Formula & Symmetry & Theory & Remark & Formation energy [eV per atom] \\
\hline
Co5 V4 & I4/mmm & N12 & doubtful: it includes the strain energy of another functional's geometry & -0.14 \\
Be1 Mg1 Se2 & I-42d & MS1 & doubtful: it includes the strain energy of another functional's geometry & -1.10 \\
Ni1 Sc1 Sn1 & P-62m & BEEF-vdW & doubtful: it includes the strain energy of another functional's geometry & -0.60 \\
Cs3 K2 Rb1 Sb2 & P3m1 & DFT-PBEsol & - & -0.41 \\